Compound  Space group  System  Theory  Remark  Result
cubic BN  F-43m, #216  V_{B} center, charge -3, atom: B with 4 N at 1.46 to 1.62 Å, 2.5 Å from the defect  HSE06 ΔSCF on r²SCAN geometries  such values missed their lab check, which had only other elements  binding-energy shift of the B 1s photoemission peak from its position in the defect-free material -2.31 eV
amorphous SiO2 with 4.1 OH groups/nm²  -  B atom (in BF2; bonded to 2 F, and to O of the surface) of reacted BF3 (split into BF2 (on O) and F (on Si)), coverage = 0.69/nm2  r²SCAN ΔSCF on r²SCAN+rVV10 geometries  not checked against measurements; one small patch, and a learned potential made the glass; the surface is metastable, as it has a lower form; other products may be lower  B 1s chemical shift referenced to the boron atom bonded to 3 F in the free BF3 molecule -2.23 eV; initial-state component of the B 1s binding energy shift with respect to B coordinated by 3 F atoms in gaseous BF3 -0.51 eV; electronic relaxation part of the boron 1s XPS shift, referenced to B attached to 3 F in BF3 vapour -1.72 eV
4H-SiC  P63mc, #186  B_{Si}–B_{Si}, 4H polytype, charge 0, on the Si site with 4 C at 1.89 to 1.90 Å, atom: B with 3 C at 1.63 to 1.64 Å, part of the defect  HSE06 ΔSCF on r²SCAN geometries  such values missed their lab check, which had only other elements  B 1s BE shift referenced to the boron-on-silicon defect with charge -1 1.01 eV